Computed values

r2SCAN+D4 gives monoclinic TiTe3 (P21/m, No. 11) a net moment of 0.00 μB/atom.

r2SCAN predicts that trigonal Mn4Ta2O9 (P-3c1, No. 165) has a net moment of 0.00 μB/atom.

r2SCAN gives orthorhombic Sc4AsS2 (Cmcm, No. 63) a net moment of 0.00 μB/atom.

r2SCAN gives monoclinic Pb3(BO3)2 (C2/m, No. 12) a net moment of 0.00 μB/atom.

r2SCAN predicts that tetragonal DyCuOSe (P4/nmm, No. 129) (remark: 4f moments left out) has a net moment of 0.00 μB/atom.

r2SCAN gives cubic Mn2CoAl (F-43m, No. 216) a net moment of 0.49 μB/atom. In experiments on it, the saturation moment per atom is 0.5 μB (inverse Heusler).

r2SCAN gives ScNb3C4 (Cmmm) a net moment of 0.00 μB/atom.

r2SCAN gives orthorhombic Ba2AuCd5 (Cmcm, No. 63) a net moment of 0.00 μB/atom.

r2SCAN+rVV10 gives tetragonal FeCo3Al2 (P4/mmm, No. 123) a net moment of 0.87 μB/atom.

r2SCAN predicts that monoclinic Pd2AsSe (P21/c, No. 14) has a net moment of 0.00 μB/atom.

r2SCAN predicts that tetragonal Sc4GeS2 (I4/mmm, No. 139) has a net moment of 0.00 μB/atom.

r2SCAN+rVV10 gives CaNi3Zn2 (Cmmm) a net moment of 0.00 μB/atom.

HSE06 predicts that rhombohedral In2O3 has a net moment of 0.00 μB/atom.

r2SCANh predicts that hexagonal YInO3 (P63cm, No. 185) has a net moment of 0.00 μB/atom.

r2SCAN+rVV10 gives ilmenite-type NaBiO3 a net moment of 0.00 μB/atom.

r2SCAN predicts that orthorhombic AgAlO2 has a net moment of 0.00 μB/atom.

r2SCAN+rVV10 gives rhombohedral LiHfS2 (R3m, No. 160) a net moment of 0.00 μB/atom.

r2SCAN gives monoclinic KNd2NbO6 (P21/c, No. 14) (remark: 4f moments left out) a net moment of 0.00 μB/atom.

r2SCAN predicts that CoNi7 (Fm-3m) has a net moment of 0.86 μB/atom.

r2SCAN gives tetragonal Ga4SnSb2Te (I-4, No. 82) a net moment of 0.00 μB/atom.

HSE06 gives rock-salt SrTe (Fm-3m) a net moment of 0.00 μB/atom.

r2SCAN gives InMoO4 (Cmmm) (remark: the magnetic order is undecided) a net moment of 0.17 μB/atom.

r2SCAN+rVV10 predicts that cubic Rb2PdF6 (Fm-3m, No. 225) has a net moment of 0.00 μB/atom.

HSE06 gives theta-Al2O3 a net moment of 0.00 μB/atom.